First-principles data

VAuGa (P4/nmm, #129) was studied in r2SCAN, where its Bader partial charge averaged over V sites equals 0.47 e, its Bader partial charge averaged over Au sites equals -0.56 e and its Bader partial charge averaged over Ga sites equals 0.09 e.
Within r2SCAN, TlCu₂Se₂ (I4/mmm, #139) is found to have a width of the energy range where the principal components of Re ε differ in sign of 0.23 eV and a mean imaginary part of the interband dielectric function from 800 to 2500 nm of 6.9.
Hf5CuSn3 (P63/mcm) was studied in r2SCAN, where its bare plasma frequency ω_pl equals 2.79 eV, its Fermi-surface rms average of v_F equals 2.72 ×10⁵ m/s, its ρλ equals 19.1 ×10⁻¹⁶ Ω m², its plasma frequency along the direction where it is lowest equals 2.11 eV, its largest intraband plasma frequency equals 3.80 eV and its product of resistivity and electron mean free path along the most favourable axis equals 11.0 ×10⁻¹⁶ Ω m².
Within r2SCAN, FeNi₄Pt₇ (P1̄, #2) is found to have a resistivity × MFP, worst axis of 12.9 ×10⁻¹⁶ Ω m² and a transport spin polarization P_t of 39 %.
Ti₃Co₂Ir (P4/mmm, #123) was studied in r2SCAN, where its bare plasma frequency ω_pl equals 3.34 eV, its Fermi-surface rms average of v_F equals 3.04 ×10⁵ m/s, its ρλ equals 14.5 ×10⁻¹⁶ Ω m², its plasma frequency along the direction where it is lowest equals 2.22 eV, its largest intraband plasma frequency equals 3.78 eV and its product of resistivity and electron mean free path along the most favourable axis equals 11.4 ×10⁻¹⁶ Ω m².
Within r²SCAN with spin–orbit coupling, K₂HfBr₆ (P2₁/c, #14) is found to have a valence-band spin splitting of 0.00 meV, a valence-band spin-splitting coefficient α of 0.00 eV Å, a conduction-band spin splitting of 0.00 meV and a conduction-band spin-splitting constant α of 0.00 eV Å.
Within r2SCAN, Bi2O3(SeO4) (P1) is found to have a magnetization of 0.040 T.
Within r2SCAN, ScHTe (P-6m2) is found to have a G-modulus of 57.0 GPa, a modulus of elasticity of 138 GPa, a Poisson's ratio σ of 0.21, a density ρ of 5.75 g cm⁻³, a bulk modulus (K) of 80.4 GPa and a universal anisotropy of 0.10.
Within r2SCAN, RuZn3 (I4/mmm) is found to have an interband part of Im ε(ω) at a photon energy of 0.5 eV of 16, an interband part of Im ε(ω) at a photon energy of 0.75 eV of 17, an interband part of Im ε(ω) at a photon energy of 1 eV of 17, an interband part of Im ε(ω) at a photon energy of 1.25 eV of 19, an interband part of Im ε(ω) at a photon energy of 1.5 eV of 19 and an interband part of Im ε(ω) at a photon energy of 2 eV of 16.
Mg₂In₂Ga₁₅ (R3̄m, #166) was studied in r2SCAN, where its real part of the dielectric constant at a wavelength of 633 nm equals -38 and its imaginary relative permittivity (2nk) at 633 nm equals 32.
Within r²SCAN+U, Ba4CaMn2MoO12 (R3m) is found to have an effective mass of conduction electrons within the a–b plane of 5.9 m₀ and an electron effective mass along c of 48 m₀.
Y₅Mg₁₃Cu₅ (Cmcm, #63) was studied in r2SCAN, where its bulk elastic modulus equals 53 GPa.
InGa2AlS6 (C2/c) was studied in r2SCAN, where its electron effective mass for density of states calculations equals 0.24 m₀, its effective conduction band density of states (300 K) equals 3e+18 per cm³, its E_CB2 − E_CB1 equals 0.59 eV, its effective hole mass equals 1.3 m₀, its DOS effective mass m*_DOS (holes) equals 4.6 m₀ and its effective density of states at the valence band edge at 300 K equals 2.4e+20 per cm³.
Sc2V2Ge2C (I4/mmm) was studied in r2SCAN, where its V/N equals 15.8 Å^3/atom.
ScNiSn (P6̄2m, #189) was studied in r2SCAN, where its interband part of Im ε(ω) at a photon energy of 3 eV equals 18 and its interband part of Im ε(ω) at a photon energy of 5 eV equals 8.2.
Within r2SCAN, Zn₃In (Cmcm, #63) is found to have a resistivity × MFP, worst axis of 13.8 ×10⁻¹⁶ Ω m².
SnGe₂O₆ (C2/c, #15) was studied in r2SCAN, where its K/μ equals 1.54, its longitudinal wave velocity equals 5.38 km s⁻¹, its S-wave velocity V_S equals 3.17 km s⁻¹, its average sound velocity equals 3.52 km s⁻¹, its Debye temperature equals 442 K and its κ_L,min equals 1.2 W/m·K.
Ti₃Zn (Pmmn, #59) was studied in r2SCAN, where its bare plasma frequency ω_pl equals 1.97 eV, its Fermi-surface rms average of v_F equals 1.96 ×10⁵ m/s, its ρλ equals 26.6 ×10⁻¹⁶ Ω m², its plasma frequency along the direction where it is lowest equals 1.71 eV, its largest intraband plasma frequency equals 2.21 eV and its product of resistivity and electron mean free path along the most favourable axis equals 23.2 ×10⁻¹⁶ Ω m².
K₃Ca₂IrO₆ (C2/m, #12) was studied in HSE06, where its calculated smallest direct gap equals 1.75 eV.
InGa2I3 (I4/mmm) was studied in r²SCAN+rVV10, where its ΔH_f equals -0.33 eV per atom.
ZrCu8In3 (R3m) was studied in r2SCAN, where its interband part of Im ε(ω) at a photon energy of 3 eV equals 16 and its interband part of Im ε(ω) at a photon energy of 5 eV equals 7.3.
Within r2SCAN, Ti₆Co₂Ir (Immm, #71) is found to have a density of states at the Fermi level of 0.93 per eV per atom.
Mg₈CoAg₂ (Immm, #71) was studied in r2SCAN, where its max. atomic-sphere spin moment m_s equals 1.77 μB.
Within r2SCAN, Sc₂MgZrRh₄ (R3̄m, #166) is found to have a bare plasma frequency ω_pl of 3.85 eV, a Fermi-surface rms average of v_F of 6.07 ×10⁵ m/s, a ρλ of 21.5 ×10⁻¹⁶ Ω m², a plasma frequency along the direction where it is lowest of 3.71 eV, a largest intraband plasma frequency of 3.92 eV and a product of resistivity and electron mean free path along the most favourable axis of 20.8 ×10⁻¹⁶ Ω m².
Within r²SCAN+rVV10, TlAgInCl₆ (C2, #5) is found to have a thallium 6s occupation number per atom of 1.9, a mean energy of the filled thallium 6s states measured from the valence band edge of -2.96 eV, a thallium 6p occupation number per atom of 0.7, a silver 4d occupation number per atom of 9.5, a mean energy of the filled silver 4d states measured from the valence band edge of -3.15 eV and an indium 5s occupation number per atom of 0.8.
Within r2SCAN, CaScNi₄ (F4̄3m, #216) is found to have a calcium electric field gradient (V_zz) of 0.00 ×10²¹ V/m², a scandium electric field gradient (V_zz) of 0.00 ×10²¹ V/m², a nickel electric field gradient (V_zz) of -3.25 ×10²¹ V/m², an electric field gradient asymmetry η at the nickel nucleus of 0.00, an abs(C_Q) for Ni of 12.7 MHz and a highest-frequency Ni NQR line of 6.36 MHz.
Li₂CuO₂ (Immm, #71) was studied in r²SCAN+U, where its abs(C_Q) for Cu equals 21.5 MHz, its highest-frequency Cu NQR line equals 10.8 MHz, its oxygen electric field gradient (V_zz) equals -4.04 ×10²¹ V/m², its electric field gradient asymmetry η at the oxygen nucleus equals 0.40, its abs(C_Q) for O equals 2.50 MHz and its highest-frequency O NQR line equals 0.729 MHz.
Within r²SCAN+U+rVV10, RbTlFeCl₅ (C2/c, #15) is found to have a ΔH_f of -1.36 eV per atom.
SrAl₂Cl₈ (I4₁/acd, #142) was studied in r²SCAN+rVV10, where its ΔH_f equals -2.15 eV per atom.
Within r2SCAN, SrRuRhP2 (I-4m2) is found to have a Rh–P nearest-neighbor distance of 2.32 Å, a Ru–P nearest-neighbor distance of 2.32 Å and a Sr–P nearest-neighbor distance of 3.30 Å.
Within r2SCAN, RhPSe (Pbca) is found to have a Rh–P nearest-neighbor distance of 2.31 Å and a P–Se nearest-neighbor distance of 2.32 Å.
HoY₂N₃ (P3̄m1, #164) was studied in r2SCAN, where its Ho–N nearest-neighbor distance equals 2.43 Å and its Y–N nearest-neighbor distance equals 2.44 Å.